Q: What does r2SCAN give for Cr2Ag3NaO6 [Pc, monoclinic]?
A: The total magnetic moment per atom is 0.33 μB per atom.

Task: estimate the vdW-DF-cx result for CoRu [Pm-3m, cubic].
Answer: total magnetic moment per atom 0.77 μB per atom

Task: estimate the PBE+U result for Eu6Ru12PdZn4 [Im-3m].
Answer: total magnetic moment per atom 1.53 μB per atom

Task: estimate the LDA+U result for SrFe2P4O14 [P-1] (spins alternating (001) planes).
Answer: total magnetic moment per atom 0.00 μB per atom

Task: estimate the PBEsol result for PbAgPtMn [P-42m, tetragonal].
Answer: total magnetic moment per atom 1.04 μB per atom

Task: estimate the r2SCAN+rVV10 result for Fe2MgB2 [I4/mmm, tetragonal] (remark: not the ground state).
Answer: total magnetic moment per atom 0.57 μB per atom

As measured, Fe3Al (Fm-3m) at ambient pressure has a saturation moment per atom of 1.3 μB.
Q: What does PBEsol give for Fe3Al [Pm-3m] (at 12 GPa)?
A: The total magnetic moment per atom is 1.66 μB per atom.

Task: estimate the PBEsol result for Y2NiAlO6 [R-3] (-1% biaxial strain in the (0001) plane).
Answer: total magnetic moment per atom 0.10 μB per atom

Q: What does revPBE give for a 2D form of AlFeO2Cl2 (remark: not the ground state)?
A: The total magnetic moment per atom is 0.80 μB per atom.

Task: estimate the r2SCAN result for MoVSe3Te [P3m1, trigonal].
Answer: total magnetic moment per atom 0.17 μB per atom

Q: What does vdW-DF2 give for a 2D form of MnSb2Se2Te2?
A: The total magnetic moment per atom is 0.71 μB per atom.

Q: What does PBE give for SnCoNa2O4 [C2/m, monoclinic] ((001) in-plane biaxial strain of +2%, no out-of-plane cell relaxation)?
A: The total magnetic moment per atom is 0.38 μB per atom.